EAM (force field) run on tetragonal Ti4WCu3 (P4/mmm) finished: shear modulus (Hill average) = 52.25 GPa, Young's modulus (Hill average) = 138.7 GPa, elastic constant C11 = 171.9 GPa, elastic constant C12 = 117.9 GPa, elastic constant C13 = 117.9 GPa, elastic constant C33 = 156.7 GPa
PET-OMAD-S (machine-learned potential) run on monoclinic Cs2KRbSe6 (Cm) finished: shear modulus (Hill average) = 7.32 GPa, Young's modulus (Hill average) = 18.87 GPa, Poisson's ratio (Hill average) = 0.289, longitudinal speed of sound in a polycrystal = 2.391 km/s, transverse speed of sound in a polycrystal = 1.303 km/s, elastic Debye temperature = 134.5 K
PET-OMat-S+D3(BJ) (machine-learned potential) run on rhombohedral Bi3InS2Te4 (R3m) finished: shear modulus (Hill average) = 18.35 GPa, Young's modulus (Hill average) = 48.06 GPa, elastic constant C11 = 76.08 GPa, elastic constant C12 = 34.47 GPa, elastic constant C13 = 29.00 GPa, elastic constant C33 = 51.26 GPa
PET-OMat-S (machine-learned potential) run on monoclinic Sc3Pt4Zn2 (C2/m) finished: shear modulus (Hill average) = 33.34 GPa, Young's modulus (Hill average) = 91.15 GPa, Poisson's ratio (Hill average) = 0.367, longitudinal speed of sound in a polycrystal = 3.773 km/s, transverse speed of sound in a polycrystal = 1.730 km/s, elastic Debye temperature = 224.3 K
PET-OMAD-S (machine-learned potential) run on orthorhombic ordered Ta1.5Nb0.5Si (Cmcm) finished: shear modulus (Hill average) = 83.82 GPa, Young's modulus (Hill average) = 218.1 GPa, Poisson's ratio (Hill average) = 0.301, longitudinal speed of sound in a polycrystal = 4.939 km/s, transverse speed of sound in a polycrystal = 2.635 km/s, elastic Debye temperature = 348.8 K
PET-MAD-S 1.6 (machine-learned potential) run on monoclinic CsPF4 (C2) finished: shear modulus (Hill average) = 3.92 GPa, Young's modulus (Hill average) = 10.82 GPa, Poisson's ratio (Hill average) = 0.380, longitudinal speed of sound in a polycrystal = 2.514 km/s, transverse speed of sound in a polycrystal = 1.105 km/s, elastic Debye temperature = 135.3 K
MACE-MPA-0 (machine-learned potential) run on trigonal Fe2Co3Ga (P-3m1) finished: shear modulus (Hill average) = 100.7 GPa, Young's modulus (Hill average) = 259.9 GPa, elastic constant C11 = 375.3 GPa, elastic constant C12 = 142.6 GPa, elastic constant C13 = 107.4 GPa, elastic constant C33 = 392.4 GPa
PET-OMat-S (machine-learned potential) run on BaSrMg5Cu5 (Pmmm) finished: shear modulus (Hill average) = 21.03 GPa, Young's modulus (Hill average) = 54.16 GPa, Poisson's ratio (Hill average) = 0.288, longitudinal speed of sound in a polycrystal = 4.078 km/s, transverse speed of sound in a polycrystal = 2.227 km/s, elastic Debye temperature = 265.2 K
SevenNet-l3i5 (machine-learned potential) run on tetragonal Ag2CuPbSe4 (I-4) finished: shear modulus (Hill average) = 8.82 GPa, Young's modulus (Hill average) = 24.83 GPa, elastic constant C11 = 52.14 GPa, elastic constant C12 = 42.64 GPa, elastic constant C13 = 40.93 GPa, elastic constant C33 = 51.58 GPa
PET-OMat-S (machine-learned potential) run on tetragonal Mg3NiAu2 (P4/mmm) finished: shear modulus (Hill average) = 31.96 GPa, Young's modulus (Hill average) = 84.84 GPa, elastic constant C11 = 101.2 GPa, elastic constant C12 = 70.50 GPa, elastic constant C13 = 72.92 GPa, elastic constant C33 = 101.5 GPa
SevenNet-l3i5 (machine-learned potential) run on monoclinic VZnCd2Pb3 (C2/m) (remark: not the ground state) finished: shear modulus (Hill average) = 9.55 GPa, Young's modulus (Hill average) = 26.40 GPa, Poisson's ratio (Hill average) = 0.382, longitudinal speed of sound in a polycrystal = 2.404 km/s, transverse speed of sound in a polycrystal = 1.051 km/s, elastic Debye temperature = 118.6 K
PET-OMat-S (machine-learned potential) run on TaTi3Si2 (Fmm2) finished: shear modulus (Hill average) = 99.45 GPa, Young's modulus (Hill average) = 246.4 GPa, Poisson's ratio (Hill average) = 0.239, longitudinal speed of sound in a polycrystal = 6.574 km/s, transverse speed of sound in a polycrystal = 3.852 km/s, elastic Debye temperature = 507.6 K
PET-OMat-S (machine-learned potential) run on tetragonal SrCu4Sn2 (I4/mcm) finished: shear modulus (Hill average) = 26.82 GPa, Young's modulus (Hill average) = 71.93 GPa, elastic constant C11 = 118.7 GPa, elastic constant C12 = 50.21 GPa, elastic constant C13 = 43.09 GPa, elastic constant C33 = 176.7 GPa
PET-OMat-S (machine-learned potential) run on orthorhombic Pb3STe2 (Immm) finished: shear modulus (Hill average) = 19.48 GPa, Young's modulus (Hill average) = 50.78 GPa, Poisson's ratio (Hill average) = 0.303, longitudinal speed of sound in a polycrystal = 2.990 km/s, transverse speed of sound in a polycrystal = 1.589 km/s, elastic Debye temperature = 165.5 K
PET-OMAD-S (machine-learned potential) run on orthorhombic TaVAl6 (Amm2) finished: shear modulus (Hill average) = 89.72 GPa, Young's modulus (Hill average) = 217.7 GPa, highest zone-centre vibration of the computed cell = 403.6 cm⁻¹, energy relative to the P4/mmm order = -0.124 meV/atom, Poisson's ratio (Hill average) = 0.213, longitudinal speed of sound in a polycrystal = 6.731 km/s
MACE-MPA-0 (machine-learned potential) run on orthorhombic Co2Cu4AgPt (Pmm2) finished: shear modulus (Hill average) = 51.48 GPa, Young's modulus (Hill average) = 137.4 GPa, Poisson's ratio (Hill average) = 0.335, longitudinal speed of sound in a polycrystal = 4.404 km/s, transverse speed of sound in a polycrystal = 2.195 km/s, elastic Debye temperature = 310.9 K
MACE-MPA-0 (machine-learned potential) run on hexagonal CrWPt6 (P-6m2) finished: shear modulus (Hill average) = 91.20 GPa, Young's modulus (Hill average) = 244.5 GPa, elastic constant C11 = 419.1 GPa, elastic constant C12 = 202.1 GPa, elastic constant C13 = 169.4 GPa, elastic constant C33 = 385.6 GPa
MACE-MPA-0+D3(BJ) (machine-learned potential) run on rhombohedral LiLaS2 (R-3m) finished: shear modulus (Hill average) = 23.88 GPa, Young's modulus (Hill average) = 61.06 GPa, elastic constant C11 = 91.46 GPa, elastic constant C12 = 36.27 GPa, elastic constant C13 = 28.54 GPa, elastic constant C33 = 57.74 GPa
PET-OMAD-S (machine-learned potential) run on orthorhombic Ag2MgSiS4 (Pmn2_1) finished: shear modulus (Hill average) = 16.57 GPa, Young's modulus (Hill average) = 45.56 GPa, Poisson's ratio (Hill average) = 0.375, longitudinal speed of sound in a polycrystal = 4.600 km/s, transverse speed of sound in a polycrystal = 2.058 km/s, elastic Debye temperature = 250.4 K
PET-OMat-S (machine-learned potential) run on monoclinic La2RhPdB2N2 (C2) finished: shear modulus (Hill average) = 62.91 GPa, Young's modulus (Hill average) = 165.1 GPa, highest zone-centre vibration of the computed cell = 1052 cm⁻¹, energy relative to the P-4m2 order = -5.152 meV/atom, Poisson's ratio (Hill average) = 0.312, longitudinal speed of sound in a polycrystal = 5.455 km/s
SevenNet-l3i5 (machine-learned potential) run on RbAsF4 (C2) finished: shear modulus (Hill average) = 5.96 GPa, Young's modulus (Hill average) = 15.46 GPa, Poisson's ratio (Hill average) = 0.296, longitudinal speed of sound in a polycrystal = 2.529 km/s, transverse speed of sound in a polycrystal = 1.361 km/s, elastic Debye temperature = 165.8 K
PET-MAD-S 1.6 (machine-learned potential) run on orthorhombic InAl4P2As3 (Imm2) finished: shear modulus (Hill average) = 39.41 GPa, Young's modulus (Hill average) = 99.16 GPa, Poisson's ratio (Hill average) = 0.258, Vickers hardness (empirical estimate) = 5.951 GPa, longitudinal speed of sound in a polycrystal = 5.716 km/s, transverse speed of sound in a polycrystal = 3.264 km/s
PET-OMAD-S (machine-learned potential) run on monoclinic In2B2PAs3 (Cm) finished: shear modulus (Hill average) = 39.98 GPa, Young's modulus (Hill average) = 103.1 GPa, Poisson's ratio (Hill average) = 0.290, Vickers hardness (empirical estimate) = 6.037 GPa, longitudinal speed of sound in a polycrystal = 4.990 km/s, transverse speed of sound in a polycrystal = 2.714 km/s
EAM (force field) run on orthorhombic CoPd (Pmma), 20 GPa finished: shear modulus (Hill average) = 64.85 GPa, Young's modulus (Hill average) = 180.6 GPa, Poisson's ratio (Hill average) = 0.392, longitudinal speed of sound in a polycrystal = 5.657 km/s, transverse speed of sound in a polycrystal = 2.381 km/s, elastic Debye temperature = 350.1 K
EAM (force field) run on tetragonal Fe3PdNi12 (P4/mmm) finished: shear modulus (Hill average) = 67.65 GPa, Young's modulus (Hill average) = 177.8 GPa, elastic constant C11 = 208.6 GPa, elastic constant C12 = 135.4 GPa, elastic constant C13 = 137.9 GPa, elastic constant C33 = 193.3 GPa
SevenNet-0 (machine-learned potential) run on orthorhombic TaAu3 (Pmmn), at the lattice parameters of ZrAu3 finished: shear modulus (Hill average) = 5.58 GPa, Young's modulus (Hill average) = 16.49 GPa, Poisson's ratio (Hill average) = 0.477, longitudinal speed of sound in a polycrystal = 2.721 km/s, transverse speed of sound in a polycrystal = 0.573 km/s, elastic Debye temperature = 73.28 K
SevenNet-l3i5+D3(BJ) (machine-learned potential) run on monoclinic KAlTe2 (C2/c) finished: shear modulus (Hill average) = 8.27 GPa, Young's modulus (Hill average) = 21.65 GPa, Poisson's ratio (Hill average) = 0.309, longitudinal speed of sound in a polycrystal = 2.786 km/s, transverse speed of sound in a polycrystal = 1.464 km/s, elastic Debye temperature = 149.6 K
MACE-MPA-0 (machine-learned potential) run on tetragonal IrPtAg3Al5 (P4mm) finished: shear modulus (Hill average) = 26.61 GPa, Young's modulus (Hill average) = 73.50 GPa, elastic constant C11 = 162.0 GPa, elastic constant C12 = 77.82 GPa, elastic constant C13 = 88.55 GPa, elastic constant C33 = 110.5 GPa
PET-OMat-S (machine-learned potential) run on Rh7Zn (Fm-3m) finished: shear modulus (Hill average) = 119.3 GPa, Young's modulus (Hill average) = 304.4 GPa, elastic constant C11 = 334.1 GPa, elastic constant C12 = 172.9 GPa, elastic constant C44 = 155.1 GPa, Poisson's ratio (Hill average) = 0.276
MACE-MPA-0 (machine-learned potential) run on NbNi3 (P21/m) finished: shear modulus (Hill average) = 97.20 GPa, Young's modulus (Hill average) = 254.5 GPa, Poisson's ratio (Hill average) = 0.309, longitudinal speed of sound in a polycrystal = 6.280 km/s, transverse speed of sound in a polycrystal = 3.300 km/s, elastic Debye temperature = 473.3 K
PET-OMAD-S (machine-learned potential) run on monoclinic Cu2SiSeS2 (Cc) finished: shear modulus (Hill average) = 33.39 GPa, Young's modulus (Hill average) = 88.45 GPa, Poisson's ratio (Hill average) = 0.324, longitudinal speed of sound in a polycrystal = 5.287 km/s, transverse speed of sound in a polycrystal = 2.696 km/s, elastic Debye temperature = 343.4 K
PET-OMAD-S+D3(BJ) (machine-learned potential) run on orthorhombic Mg2Zn3SeSTe3 (C222_1) finished: shear modulus (Hill average) = 16.91 GPa, Young's modulus (Hill average) = 45.82 GPa, Poisson's ratio (Hill average) = 0.355, longitudinal speed of sound in a polycrystal = 3.971 km/s, transverse speed of sound in a polycrystal = 1.885 km/s, elastic Debye temperature = 213.8 K